First-principles data

| crystal | symmetry | theory | mean electron effective mass [electron masses] |
|---|---|---|---|
| alpha-silver gallium oxide | No. 166 | DFT-HSE06 | 0.35 |
| C7H4I2O | No. 4 | rVV10 | 3.68 |